Simulation summary

r2SCAN-L predicts that HfTiRhAu3 (P4mm) has an E_form of -0.56 eV atom⁻¹.